Computed values

WPdCo (No. 63) by PBEsol => lowest Γ-point phonon frequency excluding acoustic modes (imaginary reported as negative) 90.64 cm^-1
N$_2$Se$_3$O (No. 9) by r2SCAN+D3(BJ) => lowest Γ-point phonon frequency excluding acoustic modes (imaginary reported as negative) 47.28 cm^-1
Al$_4$AsTe$_3$ (No. 139) by HSE06 => lowest Γ-point phonon frequency excluding acoustic modes (imaginary reported as negative) -75.39 cm^-1
BaVNiP$_2$ (No. 119), +1.6% equibiaxial strain in (110) by SevenNet-0 (machine-learned potential) => lowest Γ-point phonon frequency excluding acoustic modes (imaginary reported as negative) 74.48 cm^-1
MnP-type platinum monogermanide (No. 62), -1.5% equibiaxial strain in (100) by SevenNet-0 (machine-learned potential) => lowest Γ-point phonon frequency excluding acoustic modes (imaginary reported as negative) 22.09 cm^-1
Hf$_3$S$_3$Se$_2$Te (No. 156) by rVV10 => lowest Γ-point phonon frequency excluding acoustic modes (imaginary reported as negative) 18.01 cm^-1
Ni$_2$AuCd (No. 123), -0.5% [100] uniaxial strain by r2SCAN => lowest Γ-point phonon frequency excluding acoustic modes (imaginary reported as negative) 88.78 cm^-1
argutite (germanium(IV) oxide), applied [001]–[110] shear of +6.75% by r2SCAN => lowest Γ-point phonon frequency excluding acoustic modes (imaginary reported as negative) 163.0 cm^-1